Computed values

We ran SOGGA on CaAg4P2 in Cmmm (at 10 GPa) and found that its density of states within about 0.2 eV of the Fermi energy is 0.234 states/eV per atom.